DFT results

With r²SCAN, we obtain for ScCo6P4 [P-6m2] a largest site-resolved magnetic moment of 0.75 μB, a saturation magnetic polarisation Js of 0.00 T, a Fermi-level spin polarization magnitude of 0.0 % and a ferromagnetic stabilization energy relative to the lowest competing magnetic order of -14 meV per magnetic atom.
With r²SCAN, we obtain for rhombohedral Ni₈AcYCa₂ [R3m] a largest site-resolved magnetic moment of 0.13 μB, a saturation magnetic polarisation Js of 0.04 T and a Fermi-level spin polarization magnitude of 24 %.
With r2SCAN+rVV10, we obtain for CaThZr2Sb2 [Pmma] (remark: the magnetic order is undecided) a largest site-resolved magnetic moment of 0.29 μB, a saturation magnetic polarisation Js of 0.09 T and a Fermi-level spin polarization magnitude of 4 %.
With r2SCAN+U, we obtain for monoclinic GaFeO₂Cl₂ [P2₁] a largest site-resolved magnetic moment of 3.76 μB, a saturation magnetic polarisation Js of 0.00 T and a ferromagnetic stabilization energy relative to the lowest competing magnetic order of -92 meV per magnetic atom.